Simulation summary

formula & symmetry & system & method & remark & result \\
\hline
hydrolysis of the Si–N bond in the silicon nitride cluster model Si(NHSiH$_3$)F$_2$-NHSiH$_3$ by water in aqueous solution & - & 3 additional explicit water molecules, pure water, associative mechanism & ωB97M-V/SMD//B3LYP-D4 & this method missed its lab check & electronic complexation energy (reactant complex minus separated reactants) -24.8 kJ mol⁻¹; E$_{el}$(TS1, Si-O formation) − E$_{el}$(separated reactants) -19.0 kJ mol⁻¹; electronic energy of the first intermediate (adduct) relative to the separated reactants -34.2 kJ mol⁻¹; electronic energy of the second transition state (hydrogen transfer) with respect to the isolated reactants -19.3 kJ mol⁻¹; electronic energy of the adduct intermediate IM2 with respect to the separated reactants -32.6 kJ mol⁻¹; ΔE$_{el}$ of the H-transfer transition state TS3 vs. separated reactants -26.4 kJ mol⁻¹ \\
gaseous YOCl & - & name: chlorooxoyttrium & B2GP-PLYP-D3(BJ)//ωB97X-D3(BJ) & not checked against measurements & ionization energy without geometry relaxation 9.52 eV; adiabatic ionization energy 9.00 eV; VEA 1.28 eV; adiabatic electron affinity EA_ad 1.40 eV; vertical photodetachment energy of the anion 1.42 eV \\
ZrO$_2$ (Pca2₁) doped with Ce at 12.5% of the cation sublattice & - & (111) film, +2% epitaxial strain, one Zr$_{28}$Ce$_4$O$_{64}$ SQS supercell & DFT (LDA) & not checked against measurements & mean static dielectric constant at fixed strain 30.6; film k value (static, out-of-plane, fixed strain) 29.3; average high-frequency dielectric constant ε$_∞$ 5.80; static k value along the long a-axis at fixed strain 24.6; static dielectric constant along b at fixed strain 31.8; polar-axis (c) static dielectric constant, strain-clamped 35.3 \\
HfF$_4$(s) & C2/c & etch reaction HfF4(s) + C2H6(g) → HfF3(C2H5)(g) + HF(g) & ωB97M-V//r2SCAN+rVV10 & only r2SCAN+rVV10 has a lab check's verdict & overall reaction energy per removed atom 5.07 eV \\
monoclinic HfO2 & P21/c & In on Hf's site next to a vacancy of O, on the O site with 3 Hf neighbours at a mean 2.08 Å, net spin 0 μB at charge -1 and 1 μB at charge -2 & DFT-r2SCAN & one charge would lose its carrier to a band; such values missed their lab check & structural relaxation energy of the q = -1 state from the atomic positions of the q = -2 state 0.84 eV; HR factor, q = -1, starting at the q = -2 geometry 22; effective phonon energy at charge -1, -1/-2 configuration coordinate 30 meV; effective phonon energy at charge -2, -1/-2 configuration coordinate 28 meV \\
As DB (neighbors: 2 Ga, 1 In) with F added, close to the interface between Al$_2$O$_3$ and In$_{0.5}$Ga$_{0.5}$As(110) & - & 1.0-Å depth in In$_{0.5}$Ga$_{0.5}$As relative to interface 2, where the lower (110) face of In$_{0.5}$Ga$_{0.5}$As meets Al$_2$O$_3$ & DFT-r2SCAN & one site in one model; one charge is only metastable; a lower structure may be missing; the passivant also bonds to other atoms; the passivant doesn't stay bonded at the defect; the defect moves or rebonds away from this site; the same calculation in HSE06 missed its lab check & Fermi level position above the In$_{0.5}$Ga$_{0.5}$As VBM where the stable charge state changes between 0 and -2 -0.01 eV \\
reaction Ir(C2H4)(Cp)* → Ir(Cp)* + C2H4* on Al/Ir-terminated IrAl(110) & - & - & RPBE//rev-vdW-DF2 & - & activation energy from the adsorbed reactant 0.99 eV \\
bare Co(0001) & - & surface Co atom (bonded to 9 Co, and to Cl of the adsorbate; 0.1 Å above the adsorbate-free surface's top heavy atom; one of 5 alike) beside the adsorbed product of the step MoO2Cl* → MoO2* + Cl* (earlier: MoO2Cl2 dissociates at its bond to Cl), coverage 1.19 per nm² & RPBE ΔSCF on r2SCAN+rVV10 geometries & its lab check passed, but had no case like this; the product may have lower forms; about the mean of a spin-split line & Co 2p3/2 BE shift from the substrate signal -0.18 eV \\
CH$_2$CCHC* → CHCCHC* + H* on the Ni/Si-terminated NiSi(010) surface (lattice parameters b < a < c) & - & - & optB88-vdW//rev-vdW-DF2 & the same calculation in rev-vdW-DF2 missed its lab check; the surface itself rearranges & activation energy from the adsorbed reactant 1.23 eV \\
amorphous SiO$_2$ surface with 4.1 OH groups per nm² & - & band of the Si-O stretch of O bonded to Hf and Si (one mode per cell) at the reacting site after the step O-H* + Hf(NEtMe)4 → O-Hf(NEtMe)3* + HNEtMe, 1.5 nm² surface cell & rev-vdW-DF2 & not checked against measurements; one small patch, and a learned potential made the glass; the product may have lower forms & IR intensity per cell with the field normal to the surface 230 km/mol \\
the gas-phase ion-pair formation e⁻ + Zn(allyl)Me → ZnMe⁺ + allyl⁻ + e⁻ & - & - & B2GP-PLYP-D3(BJ)//ωB97X-D3(BJ) & not checked against measurements & thermochemical threshold at 0 K 9.20 eV \\
bare NiAl(110) & - & C atom (bonded to 2 H, C and Al, and to Al of the surface) of intact adsorbed AlEt3, coverage 1.08 per nm² & PBEsol ΔSCF on r2SCAN+rVV10 geometries & its lab check passed, but had no case like this & binding energy of the C 1s photoemission line (zero at the Fermi level, calibrated using one measured line) 283.67 eV \\
pristine C54 TiSi$_2$(001) & - & N atom (bonded to 2 C, and to Si and Ti of the surface) of intact adsorbed pyridine, adsorption density 0.64 nm⁻² & RPBE ΔSCF on r2SCAN+rVV10 geometries & not checked against measurements; the thin slab distorts; the surface is metastable, as it has a lower form & core-level N 1s binding-energy shift (relative to N bonded to 2 C in gaseous pyridine, after adding the adsorbate-free surface's work function) -2.05 eV \\
bare Ru(0001) & - & (2,4-dimethylpentadienyl)(ethylcyclopentadienyl)ruthenium adsorbed on a full inhibitor layer of acetic acid (bound by AcOH → C2H3O2* + ½ H2; 7.6 per nm²), less one molecule per cell,, 1.57 nm² cell & r2SCAN+rVV10 & - & shortest distance from the molecule's C to an inhibitor's H 2.48 angstrom; precursor Ru height relative to the top of the undisturbed layer (highest heavy atom) 3.2 angstrom; net charge of the adsorbed molecule by Bader charge analysis 0.02 e \\
β-Si$_3$N$_4$(10-10) slab, initially unpassivated, carrying adsorbed chlorine at an areal density of 9.1 atoms/nm² & - & reaction HCl(g) → Cl(surface) + 1/2 H2(g), 1.32 nm² supercell & HSE06//r2SCAN+rVV10 & not checked against measurements; a rebuilt layer, which a real surface needn't reach & integral reaction energy at this coverage, averaged from zero coverage -0.52 eV \\
IGZO (ZnInGaO$_4$) & R3m & lithium interstitial defect (Li$_{\mathrm{i}}$), ordered host, defect charge +1, carrier scattering of phonons omitted, direction-averaged & HSE06 (partly with r2SCAN force constants) + T-matrix and Boltzmann transport & the same calculation in r2SCAN missed its lab check on dopants that give free carriers; the defect's scattering is probably a little low; the real, disordered material conducts heat much less well & defect density threshold for 10% suppression of κ$_{ph}$ at T = 300 K 7.6e+19 cm^-3 \\